| crystal | space group | method | computed E_gap [eV] |
|---|---|---|---|
| CuF3 | P6322 | hybrid DFT (HSE06) | 3.56 |